We ran DFT-LDA on Sc2O2S [P-3m1] and found that its harmonic average of the effective mass of holes over crystal directions is 0.694 m_0.
When cubic Ba2GaTaO6 [Fm-3m] is calculated with r2SCAN meta-GGA (remark: doubtful), the harmonic average of the effective mass of holes over crystal directions is 1.299 m_0.
We ran GGA-PBEsol on monoclinic Sc5GaN6 [Cm] (remark: doubtful) and found that its harmonic average of the effective mass of holes over crystal directions is 2.539 m_0.
We ran r2SCAN meta-GGA on Li2CaMgBr4Cl2 [P1] (remark: doubtful) and found that its harmonic average of the effective mass of holes over crystal directions is 1.929 m_0.
When Al5As4Sb [I-4m2] is calculated with AM05 (remark: doubtful), the harmonic average of the effective mass of holes over crystal directions is 0.239 m_0.
We ran DFT-LDA on monoclinic Ca2In3GaTe8 [Pm] and found that its harmonic average of the effective mass of holes over crystal directions is 0.487 m_0.
When KBaBiI6 [P312] is calculated with r2SCAN meta-GGA (remark: doubtful), the harmonic average of the effective mass of holes over crystal directions is 2.225 m_0.
We ran BEEF-vdW on K2AlGaTe4 [I-42m] and found that its harmonic average of the effective mass of holes over crystal directions is 0.654 m_0, its G_H is 11.72 GPa, its VRH-averaged elastic modulus E is 29.16 GPa, its elastic stiffness coefficient c11 is 30.13 GPa and its elastic stiffness coefficient c12 is 12.92 GPa.
When hexagonal MgZrSe2 [P6_3/mmc] is calculated with revTPSS, the harmonic average of the effective mass of holes over crystal directions is 0.381 m_0.
We ran GGA-PBEsol on MgHgS2 [R-3m] and found that its harmonic average of the effective mass of holes over crystal directions is 0.965 m_0, its elastic stiffness coefficient c11 is 54.40 GPa, its elastic stiffness coefficient c12 is 27.01 GPa, its elastic stiffness coefficient c13 is 33.40 GPa and its elastic stiffness coefficient c33 is 197.0 GPa.
We ran GGA-PBEsol on Lu2C3N6 [C2/m] (remark: doubtful) and found that its harmonic average of the effective mass of holes over crystal directions is 1.326 m_0.
We ran r2SCAN meta-GGA on hexagonal BaMgPH [P6_3mc] and found that its harmonic average of the effective mass of holes over crystal directions is 0.674 m_0.
When monoclinic Ba4Cd2Sb3P [Cm] is calculated with r2SCAN meta-GGA, the harmonic average of the effective mass of holes over crystal directions is 0.397 m_0.
When monoclinic ScInN2 [P2/m] is calculated with SCAN, the harmonic average of the effective mass of holes over crystal directions is 0.614 m_0.
We ran HSE06 hybrid DFT on rhombohedral NiCr2SnO6 [R3] and found that its harmonic average of the effective mass of holes over crystal directions is 3.118 m_0 and its largest local magnetic moment (spin contribution) is 2.637 μ_B.
We ran TASK on rhombohedral NiGeO3 [R-3] (remark: doubtful) and found that its harmonic average of the effective mass of holes over crystal directions is 6.084 m_0.